First-principles data

## Cl-terminated m-HfO2(-111) (9.2 Cl nm⁻²), ligand transfer Cl* + H(Me2amd) → Me2amd* + HCl (Me2amd = N,N'-dimethylacetamidinate), which hands Me2amd to a top Hf atom (originally bonded to 4 O and 3 Cl), 1.31 nm² cell
rev-vdW-DF2//r2SCAN+rVV10 results
remark: r2SCAN+rVV10 missed its lab check on barriers; a far lower form of the product probably exists; a lower path may exist; a surface atom is also pulled from its site; includes the strain of a crowded layer; the saddle may be that of another motion
reverse reaction barrier with the products still adsorbed: 0.29 eV

## H-terminated Ge(001)-(2×1) except at the reaction site, reaction SiH3* + H* → SiH2* + H2(g) (elimination from an adsorbed fragment; the group's H leaves with the other site's H) at neighbouring atoms of two dimers in one row (Ge-SiH3 and Ge-H), 2.56 nm² cell
HSE06-D3(BJ)//r2SCAN+rVV10 results
remark: not checked against measurements
reverse activation barrier measured from the adsorbed final state: 1.38 eV

## unmodified anatase TiO2(001), etch step CH3F(g) → CH3 (on 1 O) + F (on 1 Ti), with the surface's Ti-O parted (CH3F breaking its C-F bond), 1.28 nm² cell
HSE06-D3(BJ)//r2SCAN+rVV10 results
remark: not checked against measurements; a higher saddle may lie on the way; the saddle covers only a later part of the step; the saddle covers only part of the step; the surface is metastable, as it has a lower form
transition-state energy relative to the final state, ETS − EFS: 3.29 eV

## bare (110)-oriented InP substrate, etch step *In + *PH2 + HF(g) → *In-F + PH3(g) (HF turning PH2 into PH3; once the site has reacted with 2 HF), 1.47 nm² cell
r2SCAN+rVV10 results
remark: not checked against measurements; a higher saddle may lie on the way; the saddle covers only a later part of the step; the saddle covers only part of the step
E(TS) − E(adsorbed products): 0.60 eV

## Rh(111) with a terrace F density of 1.0 per nm², etch step *RhF3 + *F → RhF4(g) (the Rh is an adatom, and takes F from the terrace), 0.99 nm² cell
RPBE//r2SCAN+rVV10 results
remark: not checked against measurements; a higher saddle may lie on the way; its electronic state is in doubt; r2SCAN+rVV10's magnetism here may be an artefact
reverse reaction barrier with the products still adsorbed: 0.29 eV

## vacant O site near the boundary between HfO2/SiO2 and a Si0.75Ge0.25(001) layer constrained to the in-plane Si lattice constant, 2.6 Å into the amorphous SiO2 from interface 1, the upper (001) face of Si0.75Ge0.25 against SiO2, total charge 0, reaction: among the atoms of Si-Si + HF, a step that breaks F-H and forms Hf-O, O-Hf, Si-H and Si-F
r2SCAN+rVV10 results
remark: one path at one site in one model; a more direct path may be much lower; not checked against measurements
back-reaction barrier, Eb,rev: 4.41 eV

## an O vacancy near the interface of orthorhombic Hf0.5Zr0.5O2(100) on amorphous SiO2, 5.9 Å into the orthorhombic Hf0.5Zr0.5O2 from interface 1, total charge +2, reaction: H in the O vacancy + H on a nearby anion → the vacancy + H2
r2SCAN meta-GGA results
remark: one path at one site in one model; not checked against measurements
back-reaction barrier, Eb,rev: 0.12 eV

## GaN(0001) with F at three quarters of a monolayer relative to the top Ga layer, etch step *GaF + *N + HF(g) + H2O(g) → *GaF-F + *N-H + H2O(g), where F is shared with Ga (HF splitting its H-F bond over GaF and N, with H2O as the proton's relay), at a site where one N atom starts bonded to Ga at 1.95, Ga at 1.97, Ga at 1.98, Ga at 1.99 Å, 1.05 nm² cell
RPBE//r2SCAN+rVV10 results
remark: not checked against measurements; a barrierless path may exist; a higher saddle may lie on the way; a lower path may exist; other bonds change too; the barrier may be largely the molecule's release from another site; the polar slab has an unscreened field; the product isn't quite the equation's; the saddle covers only a later part of the step; the saddle covers only part of the step
reverse reaction barrier with the products still adsorbed: 1.23 eV

## near-interface Si dangling bond (two C and one O back-bonds) at SiO2/3C-SiC(001), 0.8 Å into the 3C-SiC from interface 1, total charge 0, reaction: Si• + H2 → Si-H + H
r2SCAN meta-GGA results
remark: one path at one site in one model; the products have a lower arrangement; the same calculation in HSE06 missed its lab check
back-reaction barrier, Eb,rev: 0.04 eV

## O_2Ge≡Si• center near the SiO2/Ge(001) interface, 1.1 Å into the amorphous SiO2 from interface 2, total charge +1, reaction: Si-H → bare Si + H in a nearby bond
HISS results
remark: one path at one site in one model; a route with other bond changes is lower; the climb out of an intermediate well exceeds this barrier; more than one step, with one saddle converged; the same calculation in HSE06 missed its lab check
back-reaction barrier, Eb,rev: 0.34 eV

## V_O near an interface of HfO2/SiO2/Si(110), 2.0 Å into the amorphous SiO2 from interface 3, the second interface of SiO2 with HfO2, total charge +1, reaction: H in the O vacancy → the vacancy + H on a nearby anion
HSE06 hybrid DFT results
remark: one path at one site in one model; the products have a lower arrangement; not checked against measurements
back-reaction barrier, Eb,rev: 0.41 eV
EFS − EIS: 2.24 eV

## N DB with three Ga back bonds near the HfO2/(0001) GaN interface, 1.2 Å into the GaN from interface 2, the N face, (000-1), of GaN against HfO2, total charge 0, reaction: N• + H2 → N-H + H
r2SCAN meta-GGA results
remark: one path at one site in one model; the released atom ends up bonded, not free; the products have a lower arrangement; not checked against measurements
back-reaction barrier, Eb,rev: 2.27 eV
EFS − EIS: -2.03 eV

## β-Si3N4(0001) with Cl and NH coverages of 6.0 and 6.0 nm⁻², etch step (*N)2(*NH)SiCl + HF(g) + HF(g) → (*N)(*NH)SiClF + *NH + HF(g) (HF breaking the Si-N back bond (to *N), with a second HF as the proton's relay), 1.50 nm² cell
HSE06-D3(BJ)//r2SCAN+rVV10 with a CCSD(T) cluster correction results
remark: r2SCAN+rVV10 missed its lab check on barriers; a higher saddle may lie on the way; the saddle covers only a later part of the step; the saddle covers only part of the step
E(TS) − E(adsorbed products): 1.63 eV

## NiO (100) surface, no adsorbates, etch step SF4(g) → F (on 1 Ni) + SF3 (on 2 Ni and 1 O), with the surface's Ni-O parted (SF4 breaking its S-F bond), 1.38 nm² cell
RPBE//r2SCAN+rVV10 results
remark: not checked against measurements; no Hubbard U; the path starts from an adduct; the saddle covers only a later part of the step; the saddle covers only part of the step
transition-state energy relative to the final state, ETS − EFS: 0.33 eV

## Cl-Si(100) surface (2×1, 1 Cl on each dimer atom), etch step (*Si)SiCl3 + H2O(g) → *SiH + SiCl3(OH)(g) (H2O breaking the last Si-Si back bond; once the site has reacted with 2 Cl2), 1.18 nm² cell
HSE06-D3(BJ)//r2SCAN+rVV10 with a ωB97M-V cluster correction results
remark: r2SCAN+rVV10 missed its lab check on barriers; includes the strain of a crowded layer; may include the relief of strain in an etched pit; the saddle covers only part of the step; the saddle may be that of another motion
E(TS) − E(adsorbed products): 4.06 eV

## uncovered Nb(110) surface, reaction WCl5 → WCl4* + Cl* (dissociative adsorption), 1.23 nm² cell
r2SCAN+rVV10 results
remark: this method missed its lab check on barriers; other bonds change too
reverse barrier height Eb,rev: 0.88 eV

## Cl-terminated Si0.5Ge0.5(100)-(2×1) with one Cl per dimer atom, etch step (*Si)SiCl3 → *SiCl + SiCl2(g) (SiCl2 leaving; once the site has reacted with 2 Cl2), at the Si that starts bonded to Cl at 2.05, Cl at 2.05, Cl at 2.06 and Si at 2.46 Å, whose 2.06 Å bond breaks, whose 2.46 Å bond breaks, 1.22 nm² cell
RPBE//r2SCAN+rVV10 results
remark: r2SCAN+rVV10 missed its lab check on barriers; includes the strain of a crowded layer; may include the relief of strain in an etched pit; one random arrangement of the alloy
E(TS) − E(adsorbed products): 0.36 eV

## clean AlN(0001)-2×2 with Al adatoms, reaction AlCl3(g) → AlCl2* + Cl* (dissociative adsorption; AlCl2 goes to the Al adatom and Cl to the Al rest atom) at an adatom and the nearest rest atom (bare Al and bare Al), 1.00 nm² cell
RPBE//r2SCAN+rVV10 results
remark: r2SCAN+rVV10 missed its lab check on barriers; a barrierless path may exist; a lower path may exist; one fragment hasn't reached its own site; other bonds change too; the saddle may be that of another motion
reverse barrier height Eb,rev: 0.32 eV

## hydroxylated α-cristobalite SiO2(101) (single silanols, 4.9 OH/nm²), reaction Zr-O-H* + InMe3 → Zr-O-InMe2* + CH4 (next cycle's ligand exchange; following O-H* + ZrCl4 → O-ZrCl3* + HCl and then O-ZrCl3* + H2O → O-ZrCl2(OH)* + HCl and then O-ZrCl2(OH)* + H2O → O-ZrCl(OH)2* + HCl and then O-ZrCl(OH)2* + H2O → O-Zr(OH)3* + HCl; the grafted Zr is bonded to one O and one OH of the surface), 1.63 nm² cell
RPBE//r2SCAN+rVV10 results
remark: r2SCAN+rVV10 missed its lab check on barriers; other bonds change too
E(TS) − E(adsorbed products): 1.78 eV

## a-Ta2O5 surface, OH coverage 4.7 nm⁻², reaction O-Zr(NMe2)3* + H2O → O-Zr(NMe2)2(OH)* + HNMe2 (co-reactant's ligand exchange; following O-H* + Zr(NMe2)4 → O-Zr(NMe2)3* + HNMe2; the grafted Zr is bonded to two O and one OH of the surface), 1.27 nm² cell
r2SCAN+rVV10 results
remark: this method missed its lab check on barriers; a higher saddle may lie on the way; one patch of a glass that a learned potential made; other bonds change too; the reference surface relaxed to a lower form; the starting fragment isn't quite the equation's
reverse activation barrier measured from the adsorbed final state: 1.82 eV
overall activation energy, largest rise from any state to a later one, with desorption included: 0.88 eV

## NH2/OH/NH-terminated a-Si2N2O (1.7, 3.4 and 3.4 groups/nm², respectively), etch step (*N)(*O)2Si(NH2) + HCl(g) → (*N)(*O)SiCl(NH2) + *OH (HCl breaking the Si-O back bond), at the Si that starts bonded to O at 1.63, O at 1.64, N at 1.71 and N at 1.72 Å, whose 1.63 Å bond breaks, 1.18 nm² cell
RPBE//r2SCAN+rVV10 results
remark: r2SCAN+rVV10 missed its lab check on barriers; a higher saddle may lie on the way; its edge-sharing tetrahedra may be unusually reactive; one patch of a glass that a learned potential made; one site of one small amorphous model; the saddle covers only a later part of the step; the saddle covers only part of the step; the surface is metastable, as it has a lower form
back-reaction barrier: 0.31 eV

## SiO2/Si0.75Ge0.25(110) interface with the Si0.75Ge0.25 strained to Si, Si dangling bond (backed by three Si, a centre of the Pb family) near the interface, 0.9 Å into the Si0.75Ge0.25 from interface 1, total charge 0, reaction: Si• + H2S → Si-SH + H
HSE06 hybrid DFT results
remark: one path at one site in one model; the bonds that change differ from those named; the released atom ends up bonded, not free; the products have a lower arrangement; not checked against measurements
back-reaction barrier, Eb,rev: 0.49 eV

## adsorbate-free β-Ga2O3(010), etch step *GaF + HF(g) → *GaF-F + H (on 1 O), where F is shared with Ga (HF splitting its H-F bond; once the site has reacted with 1 HF), 1.37 nm² cell
RPBE//r2SCAN+rVV10 results
remark: not checked against measurements; a barrierless path may exist; a higher saddle may lie on the way; a lower path may exist; a surface atom is also pulled from its site; the molecule first splits at other atoms; the saddle covers only a later part of the step; the saddle covers only part of the step; the surface is metastable, as it has a lower form
back-reaction barrier: 0.25 eV

## Ta(110) with 0.8 Br per nm² on its terrace, etch step *Ta + *Br → TaBr(g) (the Ta is an adatom, and takes Br from the terrace), 1.23 nm² cell
RPBE//r2SCAN+rVV10 results
remark: not checked against measurements; a higher saddle may lie on the way; its electronic state is in doubt; the product is barely a minimum
reverse reaction barrier with the products still adsorbed: 0.01 eV

## β phase of the c(4×4) reconstruction of clean AlAs(001), reaction AsH3(g) → AsH2* + H* (dissociative adsorption) at the two atoms of one dimer (bare As and bare As), the dimer is the middle one of its block, 1.28 nm² cell
RPBE//r2SCAN+rVV10 results
remark: r2SCAN+rVV10 missed its lab check on barriers; other bonds change too
energy barrier in the reverse direction: 0.38 eV

## (110) surface of GaAs capped with one OH on each top-layer Ga and one H on each top-layer As, etch step *Ga + *OH + HCl(g) → *Ga-Cl + H2O(g) (HCl turning OH into H2O), 1.35 nm² cell
RPBE//r2SCAN+rVV10 results
remark: not checked against measurements; a higher saddle may lie on the way; the saddle covers only a later part of the step; the saddle covers only part of the step; the surface is metastable, as it has a lower form
reverse reaction barrier with the products still adsorbed: 0.78 eV

## germanium dangling bond with two Si back-bonds and one Ge back-bond near the SiO2/Si0.5Ge0.5(001) interface, Si0.5Ge0.5 relaxed, 0.5 Å into the Si0.5Ge0.5 from interface 2, total charge 0, reaction: Ge-H → H in one of that atom's back bonds
r2SCAN meta-GGA results
remark: one path at one site in one model; the products have a lower arrangement; the same calculation in HSE06 missed its lab check
back-reaction barrier, Eb,rev: 0.05 eV
EFS − EIS: 1.36 eV

## otherwise pristine GaP(110) surface, reaction H* + H* → H2(g) (recombinative desorption) at two top atoms that face each other across a trough (Ga-H and P-H), 1.25 nm² cell
HSE06-D3(BJ)//r2SCAN+rVV10 results
remark: r2SCAN+rVV10 missed its lab check on barriers; a state may be no true minimum
E(TS) − E(adsorbed products): 0.83 eV

## uncovered Mo(110) surface, reaction WF6 → WF5* + F* (dissociative adsorption), 1.12 nm² cell
r2SCAN+rVV10 results
remark: this method missed its lab check on barriers; a barrierless path may exist; a higher saddle may lie on the way; other bonds change too; the saddle covers only a later part of the step; the saddle covers only part of the step
reverse barrier height Eb,rev: 1.21 eV

## dangling bond on a Ge atom back-bonded to two Ge and one Si, near the interface between SiO2 and unstrained Si0.25Ge0.75(001), 0.5 Å into the Si0.25Ge0.75 from interface 2, total charge 0, reaction: Ge-H + HF → Ge-F + H2
HISS results
remark: one path at one site in one model; the products have a lower arrangement; not checked against measurements
back-reaction barrier, Eb,rev: 1.22 eV
EFS − EIS: 0.62 eV

## Si dangling-bond defect of the Si_2O≡Si type near the interface of HfO2 on Si(001), 0.6 Å into the Si from interface 2, the lower (001) face of Si against HfO2, total charge 0, reaction: among the atoms of Si-F + H2O, a step that breaks Si-F, Hf-O, O-Hf, Hf-O and O-H and forms Si-O, O-Hf, O-H, Hf-F and Hf-O
HISS results
remark: one path at one site in one model; a more direct path may be much lower; an end point may not be fully relaxed; more than one step, with one saddle converged; the path dips below its end; the products have a lower arrangement; not checked against measurements
back-reaction barrier, Eb,rev: 0.59 eV

## Ge DB backed by three Ge atoms near the Ge(001)/Al2O3 interface, 0.7 Å into the Ge from interface 1, the upper (001) face of Ge against Al2O3, total charge 0, reaction: among the atoms of Ge-H + HF, a step that breaks Ge-F, Ge-H, Ge-O, Al-O, O-Al and O-H and forms Ge-O, Ge-O, Ge-F, Al-O, Al-O, Al-F and H-H
HISS results
remark: one path at one site in one model; a more direct path may be much lower; an end point may not be fully relaxed; may include a change elsewhere in the stack; the climb out of an intermediate well exceeds this barrier; more than one step, with one saddle converged; not checked against measurements
back-reaction barrier, Eb,rev: 1.17 eV